Task: estimate the HSE06 result for PbLaCuSe3 (No. 62).
Answer: calculated electronic band gap 1.72 eV

Task: estimate the G0W0 with spin-orbit coupling result for Ca3In2Si3O12 (No. 230).
Answer: calculated electronic band gap 6.74 eV

Q: What does HSE06 give for Th2TiO6 (No. 68)?
A: The calculated electronic band gap is 5.22 eV.

Task: estimate the HSE06 result for CaLa2Ga4As4O2 (P-3m1).
Answer: calculated electronic band gap 1.10 eV

Q: What does HSE06 give for AlGe2Si2As (No. 156)?
A: The calculated electronic band gap is 0.36 eV.

Task: estimate the SCAN result for BaRh2Ir2Si4 (C2/m).
Answer: calculated electronic band gap 0.00 eV

Task: estimate the HSE06 result for MgRu3B4 (No. 176).
Answer: calculated electronic band gap 0.00 eV

Q: What does r2SCAN give for Ca2Zr3O8 (No. 12)?
A: The calculated electronic band gap is 4.33 eV.

Task: estimate the r2SCANh result for MgMo2O4 (No. 227).
Answer: calculated electronic band gap 2.49 eV

Task: estimate the r2SCAN result for Sc12C5S7 (No. 162).
Answer: calculated electronic band gap 0.00 eV

Q: What does HSE06 give for Lu7ThV5Re2OsB32 (No. 6)?
A: The calculated electronic band gap is 0.00 eV.

Task: estimate the r2SCAN result for BaOsIrB2 (No. 119).
Answer: calculated electronic band gap 0.00 eV